| Crystal | Symmetry | Method | r2SCAN wavenumber of the lowest Γ-point optical phonon (negative when imaginary) [cm⁻¹] | ω_max(Γ) (r2SCAN, no LO-TO splitting) [cm⁻¹] | ω_min at cell-doubling q-points (r2SCAN, negative if imaginary) [cm⁻¹] | r2SCAN most negative phonon frequency (0 if no imaginary modes) [cm⁻¹] | Maximum phonon frequency (r2SCAN) [cm⁻¹] | avg. phonon freq. (DFT, r2SCAN) [cm⁻¹] |
|---|---|---|---|---|---|---|---|---|
| Ca2Pd4As3 | I-4m2 | r2SCAN, harmonic | 50 | 277 | 25 | 0 | 277 | 142 |
| SrAg5 | P6/mmm | r2SCAN, harmonic | 49 | 183 | 23 | 0 | 202 | 99 |